{"compound": "hexagonal C2InSnY4", "space_group": "P-6m2", "system": "substitutional germanium impurity at the indium site, 1 of 4 replaced", "method": "DFT-LDA", "density of states within about 0.4 eV of the Fermi energy [states/eV per atom]": 0.504}
{"compound": "rhombohedral FeIrTa3V3", "space_group": "R3", "method": "DFT (PBEsol)", "volume [Å3/atom]": 14.5}
{"compound": "Cd3Zn3TeS3Se2", "space_group": "Cm", "system": "neutral Se interstitial, 36-atom cell, from the pure elements", "method": "r2SCAN meta-GGA", "formation energy E_f [eV]": 1.70}
{"compound": "CuBS2", "space_group": "I-42d", "system": "Ge substituting for Cu, 1 in 8", "method": "SOGGA11", "remark": "doubtful", "net magnetic moment of the simulation cell (spin only) [μ_B]": 0.000, "largest atomic spin magnetic moment [μ_B]": 0.000}
{"compound": "tetragonal AgAu2Zn(110) slab", "space_group": "P4/mmm", "system": "8.5 Å thick film", "method": "r2SCAN meta-GGA", "surface energy γ [J/m2]": 0.96}
{"compound": "LaNiCu2", "space_group": "R3m", "system": "neutral Cu vacancy (10-fold site), 32-atom cell, from the pure elements", "method": "vdW-DF-C09", "remark": "doubtful: it includes the strain energy of another functional's geometry", "formation energy E_f [eV]": 1.17}
{"compound": "Hf3TaMn4", "space_group": "P4/mmm", "system": "Nb substituting for Ta, 1 in 4", "method": "r2SCAN+rVV10", "substitutional energy [eV]": 0.24}
{"compound": "trigonal AuCoIn3", "space_group": "P3m1", "method": "optB88-vdW", "density of states within about 0.2 eV of the Fermi energy [states/eV per atom]": 0.342}